With r2SCAN meta-GGA, we obtain for orthorhombic CrRhV4 in Cmmm, No. 65 a theoretical density of 7.65 g/cm3, an energy above the convex hull of competing phases of 28 meV atom⁻¹, a cohesive energy (E_coh) of 4.83 eV atom⁻¹ and a D(EF) of 0.53 per eV per atom.

Calculations on rhombohedral Cu3Ga5N4V12 in R3, No. 146 with r2SCAN meta-GGA yield a shear modulus of 139 GPa and an E of 344 GPa.

Calculations on triclinic Ga2GeTe4 in P1, No. 1 with r²SCAN+rVV10 yield an E_form of -0.22 eV atom⁻¹.

With r²SCAN+rVV10, we obtain for monoclinic Ag4Bi2Mg in C2/m, No. 12 a theoretical density of 9.16 g/cm3 and an energy above the convex hull of competing phases of 30 meV atom⁻¹.